Simulation summary

## RaMnS2 (space group Cmcm)
r2SCAN+rVV10 shifted to the HSE06 gap results
n∞: 2.28
high-frequency dielectric constant ε∞: 5.21
index of refraction at 589 nm: 2.40
optical anisotropy Δn in the long-wavelength limit: 0.031
double refraction for 589 nm light: 0.030
Abbe number: 14

## Pd(SO4)2 (space group C2/m)
r2SCAN+rVV10 shifted to the HSE06 gap results
n∞: 2.13
high-frequency dielectric constant ε∞: 4.52
index of refraction at 589 nm: 2.31
optical anisotropy Δn in the long-wavelength limit: 0.643
double refraction for 589 nm light: 0.909
Abbe number: 6.8

## CuPCl (space group R-3m)
r2SCAN+rVV10 shifted to the HSE06 gap results
n∞: 2.83
high-frequency dielectric constant ε∞: 8.03
index of refraction at 589 nm: 2.82
optical anisotropy Δn in the long-wavelength limit: 0.204
double refraction for 589 nm light: 0.543
direct optical absorption onset E_onset at 1 μm⁻¹: 1.45 eV

## CaCr2O4 (space group Cmcm)
r2SCAN+U shifted to the HSE06 gap results
n∞: 2.11
high-frequency dielectric constant ε∞: 4.46
index of refraction at 589 nm: 2.16
optical anisotropy Δn in the long-wavelength limit: 0.027
double refraction for 589 nm light: 0.031
Abbe number: 30

## CsNpVI6 (space group P312)
r2SCAN+U+rVV10 shifted to the HSE06 gap results
n∞: 1.83
high-frequency dielectric constant ε∞: 3.35
index of refraction at 589 nm: 1.87
optical anisotropy Δn in the long-wavelength limit: 0.043
double refraction for 589 nm light: 0.052
Abbe number: 27

## Al4SnSe7 (space group Pmn21)
r2SCAN+rVV10 shifted to the HSE06 gap results
n∞: 2.44
high-frequency dielectric constant ε∞: 5.94
index of refraction at 589 nm: 2.59
optical anisotropy Δn in the long-wavelength limit: 0.059
double refraction for 589 nm light: 0.090
Abbe number: 12

## Na3AcNp2Te6 (space group C2/m)
r2SCAN+rVV10 shifted to the HSE06 gap results
n∞: 2.58
high-frequency dielectric constant ε∞: 6.63
index of refraction at 589 nm: 3.10
optical anisotropy Δn in the long-wavelength limit: 0.255
double refraction for 589 nm light: 0.758
direct optical absorption onset E_onset at 1 μm⁻¹: 1.96 eV

## Rb3KTl2Br6 (space group C2/m)
r2SCAN+rVV10 shifted to the HSE06 gap results
n∞: 1.79
high-frequency dielectric constant ε∞: 3.19
index of refraction at 589 nm: 1.83
optical anisotropy Δn in the long-wavelength limit: 0.008
double refraction for 589 nm light: 0.010
Abbe number: 24

## iron(III) borate (FeBO3) (space group Pnma)
r2SCAN+U shifted to the HSE06 gap results
n∞: 2.04
high-frequency dielectric constant ε∞: 4.16
index of refraction at 589 nm: 2.13
optical anisotropy Δn in the long-wavelength limit: 0.032
double refraction for 589 nm light: 0.037
Abbe number: 14
experiment: FeBO3 (calcite type, R-3c): refractive index = 2.1 (single crystal, at 525 nm)

## C10H10Na2O8S2 (space group P21/c)
r2SCAN+rVV10 shifted to the HSE06 gap results
n∞: 1.75
high-frequency dielectric constant ε∞: 3.07
index of refraction at 589 nm: 1.81
optical anisotropy Δn in the long-wavelength limit: 0.125
double refraction for 589 nm light: 0.155
Abbe number: 17

## NaTl3Ce2S6 (space group C2/m)
r2SCAN+rVV10 shifted to the HSE06 gap results
n∞: 2.76
high-frequency dielectric constant ε∞: 7.61
index of refraction at 589 nm: 3.36
optical anisotropy Δn in the long-wavelength limit: 0.067
double refraction for 589 nm light: 0.042
direct optical absorption onset E_onset at 1 μm⁻¹: 1.85 eV

## elemental silicon (Si) (space group Pbam)
r2SCAN shifted to the HSE06 gap results
n∞: 3.36
high-frequency dielectric constant ε∞: 11.3
index of refraction at 589 nm: 3.91
optical anisotropy Δn in the long-wavelength limit: 0.106
double refraction for 589 nm light: 0.273
direct optical absorption onset E_onset at 1 μm⁻¹: 2.13 eV
experiment: Si (amorphous): refractive index = 3.6 (at 1060 nm, 298 K); Si (diamond, Fd-3m): electronic permittivity = 11.9 (298 K)

## LaOS (space group Cmce)
r2SCAN shifted to the HSE06 gap results
n∞: 2.27
high-frequency dielectric constant ε∞: 5.15
index of refraction at 589 nm: 2.35
optical anisotropy Δn in the long-wavelength limit: 0.200
double refraction for 589 nm light: 0.237
direct optical absorption onset E_onset at 1 μm⁻¹: 3.20 eV

## NaLi2YBi2 (space group P-3m1)
r2SCAN shifted to the HSE06 gap results
n∞: 3.64
high-frequency dielectric constant ε∞: 13.3
index of refraction at 589 nm: 4.32
optical anisotropy Δn in the long-wavelength limit: 0.005
double refraction for 589 nm light: 0.707
direct optical absorption onset E_onset at 1 μm⁻¹: 1.19 eV

## Rb2TbTmTe4 (space group P2/m)
r2SCAN+rVV10 shifted to the HSE06 gap results
n∞: 2.48
high-frequency dielectric constant ε∞: 6.13
index of refraction at 589 nm: 2.76
optical anisotropy Δn in the long-wavelength limit: 0.151
double refraction for 589 nm light: 0.275
direct optical absorption onset E_onset at 1 μm⁻¹: 2.87 eV

## Pb2VBr6 (space group R-3)
r2SCAN+U+rVV10 shifted to the HSE06 gap results
n∞: 2.15
high-frequency dielectric constant ε∞: 4.62
index of refraction at 589 nm: 2.24
optical anisotropy Δn in the long-wavelength limit: 0.042
double refraction for 589 nm light: 0.052
direct optical absorption onset E_onset at 1 μm⁻¹: 3.14 eV

## Cu3SnP7 (space group P21/m)
r2SCAN shifted to the HSE06 gap results
n∞: 3.87
high-frequency dielectric constant ε∞: 15.0
index of refraction at 589 nm: 5.04
optical anisotropy Δn in the long-wavelength limit: 0.271
double refraction for 589 nm light: 0.878
direct optical absorption onset E_onset at 1 μm⁻¹: 1.56 eV

## Na3LiZnRuO6 (space group C2)
r2SCAN shifted to the HSE06 gap results
n∞: 4.17
high-frequency dielectric constant ε∞: 17.4
index of refraction at 589 nm: 1.95
optical anisotropy Δn in the long-wavelength limit: 3.466
double refraction for 589 nm light: 0.716
direct optical absorption onset E_onset at 1 μm⁻¹: 0.63 eV

## LaHS (space group P63/mmc)
r2SCAN shifted to the HSE06 gap results
n∞: 2.53
high-frequency dielectric constant ε∞: 6.38
index of refraction at 589 nm: 2.66
optical anisotropy Δn in the long-wavelength limit: 0.061
double refraction for 589 nm light: 0.062
Abbe number: 15

## YW2MoO8 (space group P2/c)
r2SCAN+U shifted to the HSE06 gap results
n∞: 2.41
high-frequency dielectric constant ε∞: 5.81
index of refraction at 589 nm: 2.47
optical anisotropy Δn in the long-wavelength limit: 0.108
double refraction for 589 nm light: 0.287
direct optical absorption onset E_onset at 1 μm⁻¹: 1.59 eV

## Ag3PoF7 (space group Cm)
r2SCAN shifted to the HSE06 gap results
n∞: 1.77
high-frequency dielectric constant ε∞: 3.13
index of refraction at 589 nm: 1.81
optical anisotropy Δn in the long-wavelength limit: 0.035
double refraction for 589 nm light: 0.044
Abbe number: 27

## strontium cobaltate (SrCoO3) (space group Pna21)
r2SCAN+U shifted to the HSE06 gap results
n∞: 2.33
high-frequency dielectric constant ε∞: 5.42
index of refraction at 589 nm: 2.50
optical anisotropy Δn in the long-wavelength limit: 0.315
double refraction for 589 nm light: 0.394
Abbe number: 9.0

## NaGeAsSe3 (space group P21/m)
r2SCAN+rVV10 shifted to the HSE06 gap results
n∞: 3.59
high-frequency dielectric constant ε∞: 12.9
index of refraction at 589 nm: 4.50
optical anisotropy Δn in the long-wavelength limit: 0.781
double refraction for 589 nm light: 1.604
direct optical absorption onset E_onset at 1 μm⁻¹: 1.43 eV

## Zn3InGaO6 (space group Cm)
r2SCAN shifted to the HSE06 gap results
n∞: 1.92
high-frequency dielectric constant ε∞: 3.70
index of refraction at 589 nm: 1.98
optical anisotropy Δn in the long-wavelength limit: 0.009
double refraction for 589 nm light: 0.005
direct optical absorption onset E_onset at 1 μm⁻¹: 2.86 eV